Calculated properties

With r²SCAN, we obtain for monoclinic MgCu2Au2 (C2/m, #12) an E_form of -0.23 eV/atom.